{"formula": "TaN", "sg": "No. 187", "case": "WC-type, (0001)[1-100] shear under constant 2 GPa hydrostatic tension, other stress components relaxed, stress and strain relative to the hydrostatic state", "xc": "r2SCAN", "separation of the tantalum–nitrogen neighbours most extended by the load when sheared to 0% strain [Å]": 2.230, "separation of the tantalum–nitrogen neighbours most extended by the load when sheared to 1.4% strain [Å]": 2.246, "separation of the tantalum–nitrogen neighbours most extended by the load when sheared to 3.5% strain [Å]": 2.271, "separation of the tantalum–nitrogen neighbours most extended by the load when sheared to 7% strain [Å]": 2.321, "separation of the tantalum–nitrogen neighbours most extended by the load when sheared to 10.5% strain [Å]": 2.384, "separation of the tantalum–nitrogen neighbours most extended by the load when sheared to 12.2% strain [Å]": 2.429}